Calculated properties

Compound  Space group  System  Method  Remark  Principal component of A(¹⁴N) with the smallest absolute value [MHz]  ¹⁴N A-tensor eigenvalue of intermediate magnitude [MHz]  Largest-magnitude principal value of the ¹⁴N hyperfine tensor [MHz]  Core-polarization correction to the ¹⁴N Fermi-contact hyperfine coupling [MHz]
beta-trisilicon tetranitride  -  point defect Ge<sub>N</sub>, charge +2, spin 1/2, on the N site with 3 Si at a mean 1.73 Å, about C1 symmetry, nucleus: N with 3 Si at 1.71 to 1.74 Å, 2.95 Å from the atom with the most spin  HSE06  this charge is never the stable one  8.78  8.93  20.7  -3.79
orthorhombic disilicon dinitride oxide  Cmc2<sub>1</sub>  N<sub>O</sub>-V<sub>O</sub> associate, charge +2, spin 1/2, about Cs symmetry, nucleus: N with 3 Si at 1.71 to 1.73 Å, 2.67 Å from the atom with the most spin, mean of 2 alike  HSE06  -  5.67  5.78  14.9  -2.81
aluminium nitride  -  point defect P<sub>Al</sub>, charge -1, spin 1/2, about Cs symmetry, nucleus: N with 4 Al at 1.88 to 1.91 Å, 3.29 Å from the atom with the most spin, mean of 2 alike  HSE06  this charge is never the stable one  3.38  3.39  5.38  -0.47
h-boron nitride  -  V<sub>B</sub>-V<sub>N</sub> associate, at the measured lattice, charge -1, spin 1/2, about C2v symmetry, nucleus: N with 3 B at 1.44 to 1.50 Å, 2.48 Å from the atom with the most spin, mean of 2 alike  HSE06  -  7.56  7.58  11.4  -1.02
gallium mononitride  -  point defect As<sub>N</sub>, charge +1, spin 1/2, about C1 symmetry, nucleus: N with 4 Ga at 1.91 to 1.97 Å, 3.23 Å from the atom with the most spin  HSE06  -  3.01  3.06  19.1  -5.44